| Formula | Space group | System | Theory | Remark | Result | expt. |
|---|---|---|---|---|---|---|
| VSnS2Se2 | C2/m | - | rev-vdW-DF2 | - | N(E) within ~0.2 eV of EF 0.483 states/eV per atom; degree of spin polarisation around EF 22.84 %; maximum local spin moment 0.564 μ_B | - |
| Pb3Hg3SeTe5 | Cm | - | MACE-MPA-0 (machine-learned potential) | - | lowest q = 0 optical phonon frequency ν_opt (minus sign if imaginary) 15.81 cm^-1 | - |
| Sc2TiInO6 | R3 | - | LDA | - | net magnetization 0.1 Bohr magnetons per atom | - |
| Pd3Zn2In | P4/mmm | - | PBEsol | without LO-TO splitting | highest Γ-point phonon frequency 196 cm^-1 | - |
| VPd5As | P4/mmm | - | r2SCAN | without LO-TO splitting | highest Γ-point phonon frequency 239 cm^-1 | - |
| Ni12AlSb3 | P4/mmm | - | PBEsol | without LO-TO splitting | highest Γ-point phonon frequency 340 cm^-1 | - |
| ScSbSe3 | - | ultrathin sheet, -0.8% biaxial strain in its plane | HSE06 | doubtful | valence band maximum below the vacuum level 6.6 eV | - |
| ordered Nb0.5Ta0.5S1.75Te0.25 | Pm | - | r2SCAN+D3(BJ) | - | bulk elastic modulus 47 GPa | - |
| PtInSi | P4/nmm | -0.75% uniaxial strain along [110] | PBEsol | - | N(E) within ~0.2 eV of EF 0.322 states/eV per atom; strain energy 0.247 meV/atom; stress along the uniaxial loading direction (positive for tension) -0.677 GPa | - |
| La2TaNbO8 | P2 | +2.25% shear strain between [100] and [010] | GW (G0W0@r2SCAN) | - | theoretical electronic band gap 5.4 eV | - |
| karrooite (magnesium dititanate) | - | +1.8% shear strain between [010] and [100] | HSE06 | - | theoretical electronic band gap 4.4 eV | unstrained MgTi2O5 (pseudobrookite, Cmcm): band gap = 3.4 eV |
| scandium orthoaluminate (ScAlO3) | R-3 | - | MACE-MPA-0 (machine-learned potential) | without LO-TO splitting | highest Γ-point phonon frequency 707 cm^-1 | - |